DFT results

DFT (r2SCAN) gives an O atom (bonded to 1 In, 1 Ga and 1 Zn; 2.71 Å from the defect) at interstitial H (charge +1; as a hydroxyl; nearest metals Ga at 2.4 Å, In at 2.6 Å, In at 2.8 Å, Zn at 2.9 Å and Ga at 3.1 Å) in amorphous InGaZnO4 (cooled at 270 K/ps) (remark: not checked against measurements; a learned potential made the glass; without the cell's charged background, about 0.2 eV higher per unit of positive charge; with the core hole its sign may differ) an initial-state O 1s binding-energy shift (relative to its element's mean in the defect-free film) of -0.32 eV and an initial-state O 1s binding-energy shift (relative to the same atom without the defect) of 0.02 eV.